First-principles data

DFT-r2SCAN run on HfZr₂Sn₂ [P4/mbm, tetragonal] finished: abs. cross section per particle volume (small sphere in water, 400–700 nm) = 15 μm²/μm³, abs. cross section per particle volume (small sphere in water, 700–1350 nm) = 6.1 μm²/μm³
DFT-r2SCAN run on YCo₃Ni₂ [P6/mmm, hexagonal] finished: formation enthalpy = -0.14 eV/atom
DFT-r2SCAN run on NaSrInF₆ [P3̄1c, trigonal] finished: m_e* in the ab plane = 0.62 m_e, electron mass parallel to the c-axis = 0.64 m_e
DFT-r2SCAN run on Pd₅Zn₄In [P4/mmm, tetragonal] finished: optical dielectric constant (real part, 633 nm) = -8.3, imaginary part of the dielectric constant at a wavelength of 633 nm = 7.0
r2SCAN+U run on Sr₂La₂CuTi₃O₁₂ [P4/mmm, tetragonal] finished: 5d orbital population per La atom (occupied states) = 1.1, mean energy of the filled lanthanum 5d states measured from the valence band edge = -4.68 eV, 4f orbital population per La atom (occupied states) = 0.2, mean energy of the filled lanthanum 4f states measured from the valence band edge = -3.64 eV, 3d orbital population per Cu atom (occupied states) = 9.2, mean energy of the filled copper 3d states measured from the valence band edge = -3.66 eV
DFT-r2SCAN run on PtSiSb [P2₁/c, monoclinic] finished: incompressibility = 134 GPa
r2SCAN+rVV10 run on C₇H₇ClCoN₂O₄ [C2/c, monoclinic] finished: elastic constant C46 = 1.3 GPa
DFT-r2SCAN run on ScNi2IrB [P4/mmm] finished: color coordinate L* = 77, a* (CIELAB colour) = 0.00, CIE 1976 b* coordinate = 4, chroma (C*_ab) = 4
DFT-r2SCAN run on W₂Ir₅Pt [Amm2, orthorhombic] finished: color coordinate L* = 80, a* (CIELAB colour) = -2, CIE 1976 b* coordinate = -2, chroma (C*_ab) = 2
DFT-r2SCAN run on Nb₆AuAl [Pm3̄, cubic] finished: magnetization M = 0.24 μ_B/atom
r2SCAN+rVV10 run on C₂₄H₂₀I₂N₄O₁₀ [P1̄, triclinic] finished: average electron effective mass = 6.30 m_e
r2SCAN+SOC run on Sr₂CdBiAs [Cmc2₁, orthorhombic] finished: spin-orbit-induced spin splitting in the valence band = 53 meV, coefficient α of the SOC-induced valence-band spin splitting = 2.0 eV Å, spin-splitting energy ΔE (CB) = 44 meV, SOC-induced spin-splitting parameter α (conduction band) = 1.7 eV Å
DFT-r2SCAN run on Cu5Ag [Cmmm] finished: mean imaginary part of the interband dielectric function from 800 to 2500 nm = 2.0
DFT-r2SCAN run on Ni15AlSn4 [P4/mmm], 119Sn Mössbauer spectrum finished: mean isomer shift δ with respect to CaSnO₃ or SnO₂ = 1.41 mm/s
r2SCAN+rVV10 run on K₂Se [Pnma, orthorhombic] finished: electron mass parallel to the c-axis = 0.30 m_e, effective electron mass in the a direction = 0.30 m_e, electron m* (∥ b) = 0.31 m_e
DFT-r2SCAN run on LaMoO5 [P21/c] finished: electron DOS mass m_de = 4.6 m_e, effective DOS N_c (T = 300 K) = 2.5e+20 cm^-3, ΔE to next CB = 0.00 eV, effective hole mass = 24 m_e, hole DOS effective mass = 23 m_e, hole effective density of states (Nv) at 300 K = 2.7e+21 cm^-3